{"compound": "Mg₇Sc₂", "space_group": "R3m", "system": "(10-11) slab", "method": "DFT (r2SCAN)", "E_surf [J m⁻²]": 0.77}
{"compound": "mullite-type Al₄Bi₂O₉", "system": "(010) slab", "method": "DFT (PBEsol)", "E_surf [J m⁻²]": 0.82}
{"compound": "Ge7Si", "space_group": "P-43m", "system": "(211) surface", "method": "DFT (r2SCAN)", "remark": "may be polar", "E_surf [J m⁻²]": 1.26}
{"compound": "Ge₃SiW₂", "space_group": "P-4m2", "system": "(101) slab", "method": "DFT (r2SCAN)", "E_surf [J m⁻²]": 1.96}
{"compound": "zinc orthoperiodate (Zn₅I₂O₁₂)", "space_group": "P312", "system": "(0001) slab", "method": "DFT (r2SCAN)", "E_surf [J m⁻²]": 0.39}
{"compound": "LaAcCoAlO6", "space_group": "R3", "system": "(02-21) surface, no spin", "method": "DFT (r2SCAN)", "remark": "may be polar", "E_surf [J m⁻²]": 1.70}
{"compound": "As₂CaMgZn", "space_group": "P3m1", "system": "(11-20) slab", "method": "DFT (r2SCAN)", "E_surf [J m⁻²]": 0.82}
{"compound": "Mg₄Mo₆O₁₅", "space_group": "Fmm2", "system": "(100) slab", "method": "DFT (r2SCAN)", "remark": "may be polar", "E_surf [J m⁻²]": 1.21}